Simulation summary

[r2SCAN] tetragonal Al4 Ba1 O12 Sb2 (110) [I4/m]: surface energy σ = 1.13 J/m2
[G0W0 from r2SCAN] trigonal In1 S3 Si1 [P-31m]: theoretical fundamental band gap from G₀W₀ = 2.42 eV
[r2SCAN] hexagonal C2 Cr3 Ga1 (10-10) [P63/mmc]: r²SCAN adsorption energy E_ads of molecularly adsorbed H2O = -0.67 eV
[r2SCAN] tetragonal spinel lithium manganese oxide: site magnetic moment (max.) = 2.83 Bohr magnetons, spontaneous magnetization = 0.00 T, abs((N_↑ − N_↓)/(N_↑ + N_↓)) at EF = 0.00 %, magnetic energy difference ΔE = E_other − EFM (lowest-energy other order) = -83 meV per magnetic atom